Computed values

Calculations on the etch step (*N)2SiF2 + HCl(g) → (*N)SiClF2 + *NH (HCl breaking the Si-N back bond; once the site has reacted with 1 HF) on NH2/NH-terminated β-Si3N4(10-10) (4.5 NH2/nm², 4.5 NH/nm²) (1.32 nm² slab model) with r2SCAN+rVV10 yield a length of the new Si-Cl bond in the product of 2.19 Å and a length of the new N-H bond in the product of 1.01 Å.